How well do first-principles methods describe L12 Pt3Sn (Pm-3m)?

Lattice constant a: calculated: DFT (r2SCAN) 4.029 Å; DFT (PBE) 4.06 Å; DFT (PBEsol) 4.006 Å | measured: 4.01 Å (L1_2, 298 K); 3.99 Å (cP4); 3.993 Å (ordered Cu3Au type)